compound, case, method, remark, r(Mo-O) [Å], smallest bond length d(Mo–Mo) [Å], maximum bond distance r_max(Mo–Mo) [Å], Mo–O(ads) bond length [Å]
"Mo(110), with half a layer of O in threefold hollows (2×1)", "surface Mo atom (bonded to O and 10 Mo, and to O of the adsorbate; 1.1 Å below the adsorbate-free surface's top heavy atom; one of 2 alike) beside intact adsorbed hexafluoroacetylacetone (enol), coverage 0.89 per nm²", r2SCAN+rVV10, "at best metastable, as a reacted form is lower", 2.05, 2.60, 3.21, 2.34